Sr2Ni2In (Immm) / DFT (r2SCAN) / average volume per atom 24 Å3/atom
SrRhSi (P213) / DFT (r2SCAN) / average volume per atom 23 Å3/atom